Calculated properties

| formula | space group | system | theory | remark | result |
|---|---|---|---|---|---|
| V2WMoTe8 | Pmm2 | +1.5% biaxial strain in the (010) plane | PBEsol | doubtful | D(E) averaged from about 0.4 eV below to about 0.4 eV above E_F 0.529 states/eV per atom |
| orthorhombic CuZnO2 | Ima2 | - | revPBE | - | D(E) averaged from about 0.4 eV below to about 0.4 eV above E_F 0.686 states/eV per atom; spin polarization ratio near the Fermi energy -30.05 %; highest spin moment of any atom 0.396 μ_B |
| orthorhombic WMo2VS8 | Imm2 | +2.25% [001]/[010] shear strain | PBE+rVV10L | - | D(E) averaged from about 0.4 eV below to about 0.4 eV above E_F 0.233 states/eV per atom |
| TiNbO4 | P21 | on the lattice of YNbO4 | r2SCAN | - | D(E) averaged from about 0.4 eV below to about 0.4 eV above E_F 0.485 states/eV per atom |
| Mo2SeTe3 | Pm | +1% biaxial strain in the (001) plane | r²SCAN+D3(BJ) | - | D(E) averaged from about 0.4 eV below to about 0.4 eV above E_F 0.319 states/eV per atom; ΔE vs. the undeformed cell 2.154 meV/atom; avg. in-plane stress (+ = tension) 1.461 GPa |
| rhombohedral K3NaCrCl6 | R-3m | - | r2SCAN | - | D(E) averaged from about 0.4 eV below to about 0.4 eV above E_F 0.240 states/eV per atom; spin polarization ratio near the Fermi energy 100 %; highest spin moment of any atom 3.769 μ_B |
| trigonal TaNbCN | P3m1 | - | TPSS | - | D(E) averaged from about 0.4 eV below to about 0.4 eV above E_F 0.497 states/eV per atom |
| monoclinic CoNi3B2 | C2 | under biaxial strain of -1.2% in the (100) plane | PBE | - | D(E) averaged from about 0.4 eV below to about 0.4 eV above E_F 0.818 states/eV per atom; spin polarization ratio near the Fermi energy -5.03 %; highest spin moment of any atom 0.159 μ_B; ΔE vs. the undeformed cell 3.140 meV/atom; avg. in-plane stress (+ = tension) -4.944 GPa |
| hexagonal Ta5N6 | P6_3/mcm | - | vdW-DF-C09 | doubtful | D(E) averaged from about 0.4 eV below to about 0.4 eV above E_F 0.272 states/eV per atom |
| monoclinic HfNbSi2O8 | P2 | uniaxial strain ε = -1.2% along [100] | r2SCAN | doubtful: the average over energy may be far from the value at the Fermi level itself, and can even change the other way | D(E) averaged from about 0.4 eV below to about 0.4 eV above E_F 0.310 states/eV per atom |
| monoclinic Ge3N2P2 | Pm | under biaxial strain of +1% in the (001) plane | PBE | - | D(E) averaged from about 0.4 eV below to about 0.4 eV above E_F 0.134 states/eV per atom; avg. in-plane stress (+ = tension) 1.778 GPa |
| monoclinic NbWIr2O8 | Pm | - | PBEsol | - | D(E) averaged from about 0.4 eV below to about 0.4 eV above E_F 0.401 states/eV per atom |
| hexagonal WZr3Te8 | P-6m2 | - | rVV10 | - | D(E) averaged from about 0.4 eV below to about 0.4 eV above E_F 0.436 states/eV per atom |
| rutile tungsten dioxide | - | - | AM05 | doubtful | D(E) averaged from about 0.4 eV below to about 0.4 eV above E_F 0.241 states/eV per atom |
| PtSSe | P3m1 | - | PBE+D3(BJ) | - | D(E) averaged from about 0.4 eV below to about 0.4 eV above E_F 0.210 states/eV per atom |
| cubic CoSe2 | Pa-3 | +2% uniaxial strain along [111], other dimensions held | r2SCAN | - | D(E) averaged from about 0.4 eV below to about 0.4 eV above E_F 0.725 states/eV per atom |